First-principles data

| Formula | Space group | Theory | Remark | Magnetization M [μB per atom] |
|---|---|---|---|---|
| Th₃Mo₂Os₅ | #166 | r2SCAN meta-GGA | the magnetic order is undecided | 0.05 |
| RbK₅Si₆B₁₈ | #156 | r2SCAN meta-GGA | - | 0.00 |
| TiV2O4 | Fd-3m | r2SCAN+U | - | 0.00 |
| CuV8O20 | Amm2 | r2SCAN meta-GGA | the magnetic order is undecided | 0.03 |
| YCo₄Si₂ | #136 | r2SCAN meta-GGA | the magnetic order is undecided | 0.79 |
| SnSb₂O₇ | #20 | r2SCAN+rVV10 | - | 0.00 |
| TlAgRhMo₂O₃(PO₄)₃ | #11 | r2SCAN+U | - | 0.00 |
| In₂AlN₂ | #166 | r2SCAN meta-GGA | - | 0.00 |
| Ta2ON2 | Pca21 | r2SCAN meta-GGA | - | 0.00 |
| Y₃MoN₅ | #140 | r2SCAN meta-GGA | - | 0.00 |
| Ag₂InSbO₆ | #62 | r2SCAN+rVV10 | - | 0.00 |
| YZrAsS₅ | #19 | r2SCAN+rVV10 | - | 0.00 |